Calculations on Cu-site Bi in CuAl$_2$ in I4/mcm (rich limits set by the pure elements or spontaneous vacancies, ignoring other compounds) with PBEsol on r2SCAN geometries (remark: not checked against measurements) yield a dissolution energy of Bi from bulk Bi (Cu-rich) of 3.24 eV and a dissolution energy of Bi from bulk Bi (Al-rich) of 2.71 eV. Calculations on an O atom (bonded to 1 In, 1 Ga and 1 Zn; 3.43 Å from the defect) at an O vacancy (charge 0; the missing O was bonded to 1 In and 2 Ga; nearest metals Ga at 1.5 Å, Ga at 1.7 Å, In at 2.7 Å, Ga at 3.3 Å and Zn at 3.6 Å) in amorphous In-Ga-Zn oxide (In:Ga:Zn = 3:2:1) with r²SCAN (remark: such values missed their lab check; a learned potential made the glass) yield a nuclear quadrupole coupling constant C_Q of ¹⁷O of 4.15 MHz and a quadrupolar asymmetry parameter η$_Q$ of 0.85. Calculations on a surface Ru atom (bonded to 3 H and 9 Ru, and to Si of the adsorbate; 0.2 Å above the adsorbate-free surface's top heavy atom; one of 2 alike) beside intact adsorbed SiH3 on Ru(0001) with 1 ML of H in fcc sites (coverage 0.99 per nm²) with r2SCAN on r2SCAN+rVV10 geometries (remark: a bond of the surface opens) yield a ground-state QTAIM charge of Ru of 0.04 e and an atoms-in-molecules (AIM) charge on Ru with the core vacancy present and its charge counted of -0.26 e. With RPBE//rev-vdW-DF2, we obtain for the CH$_3$CH$_2$NHCH$_3$ adsorbate on the Co/Si-terminated CoSi$_2$(110) facet (remark: the same calculation in rev-vdW-DF2 missed its lab check) an adsorption energy E$_{ads}$ (negative = bound) of -0.43 eV and a formation energy E$_f$ with respect to gaseous CH$_4$, NH$_3$ and H$_2$ of 2.47 eV. Calculations on Si-site C adjacent to Si-site Ge in β-Si$_3$N$_4$ in P6$_3$/m (charge -1, spin 1/2, about C1 symmetry, nucleus: Ge with 4 N at 1.81 to 1.88 Å, part of the defect, 3.02 Å from the atom with the most spin) with r2SCAN on HSE06 geometries (remark: the isotropic part lacks core polarization) yield an isotropic ⁷³Ge hyperfine constant of -90.7 MHz and a ⁷³Ge axial hyperfine parameter b (defined by A∥ = a + 2b) of -2.55 MHz. Calculations on gaseous Sb(OEt)2 (name: diethoxoantimony) with G0W0@ωB97X-D3(BJ)//ωB97X-D3(BJ) (remark: not checked against measurements) yield an IE of occupied level 1, numbered from the top with degenerate levels merged of 7.6 eV, an IE of occupied level 2, numbered from the top with degenerate levels merged of 9.8 eV, an IE of occupied level 3, numbered from the top with degenerate levels merged of 10.3 eV, an IE of occupied level 4, numbered from the top with degenerate levels merged of 10.4 eV, an IE of occupied level 5, numbered from the top with degenerate levels merged of 10.9 eV and an IE of occupied level 6, numbered from the top with degenerate levels merged of 11.0 eV. Calculations on B diffusion toward the bulk at the Al-terminated Al$_3$Ti(110) surface (1.4 B atoms/nm², from its most stable site on the surface to that up to 2.15 Å deep) with rev-vdW-DF2 (remark: not checked against measurements; the highest saddle may be that of a move along the surface) yield a ZPE correction to E$_a$ of -0.02 eV. Calculations on the reaction O-H* + O-Fe(C5H5)* → (O)2Fe* + CpH (later ligand exchange; following O-H* + FeCp2 → O-Fe(C5H5)* + CpH; the grafted Fe is bonded to one O and one OH of the surface) on a-SiO$_2$ with 4.1 OH/nm² (1.45 nm² cell) with transition-state theory on HSE06-D3(BJ)//r2SCAN+rVV10 (remark: r2SCAN+rVV10 missed its lab check on barriers; a spin crossing wasn't calculated; a structure isn't fully relaxed; its electronic state is in doubt; may be largely strain; one patch of a glass that a learned potential made; the path was followed in a higher electronic state) yield a log10 k (k in s⁻¹) at 100 °C of -15.4, a log10 k (k in s⁻¹) at 200 °C of -9.6, a log10 k (k in s⁻¹) at 300 °C of -5.8 and a log10 k (k in s⁻¹) at 400 °C of -3.1. With r2SCAN ΔSCF on r2SCAN+rVV10 geometries, we obtain for a Ga atom (in C2H6Ga; bonded to 2 C, and to Ge of the surface) of reacted GaMe3 (split into C2H6Ga (on Ge) and CH3 (on Ge)) on H-terminated Ge(100)-(2×1) (one H per dimer atom) (coverage 0.78 per nm²) (remark: its lab check passed, but had no case like this; its calibration, in a metal, may not carry over; other products may be lower) a Ga 2p3/2 core ionization energy (relative to the vacuum level of the surface with no adsorbate, calibrated using one experimental peak) of 1121.93 eV. With r²SCAN, we obtain for an O atom (bonded to 2 Ga and 1 Zn; 3.49 Å from the defect) at interstitial H (charge -1; as a hydroxyl; nearest metals Ga at 2.3 Å, Ga at 2.6 Å, Ga at 2.7 Å, Zn at 3.0 Å and Ga at 3.2 Å) in a-GaZnO (Ga:Zn = 5:1) (remark: such values missed their lab check; a learned potential made the glass; metals trap two of the electrons; includes a lasting rearrangement of the glass) a nuclear quadrupole coupling constant C_Q of ¹⁷O of 4.70 MHz and a quadrupolar asymmetry parameter η$_Q$ of 0.70. Calculations on Ga on Li's site in ferroelectric LiTaO3 in R3c with DD-RSH-CAM yield a trap depth E$_c$ − E$_t$ (2+/0) of 0.58 eV. With TASK, we obtain for V_O with 2 added H near the a-La$_2$O$_3$/a-SiO$_2$ interface (1.6 Å into the amorphous SiO2 from interface 1) (remark: one site in one model; one charge is only metastable; the same calculation in HSE06 missed its lab check) a +1/0 trap level above the valence band edge of amorphous La$_2$O$_3$ of -0.52 eV.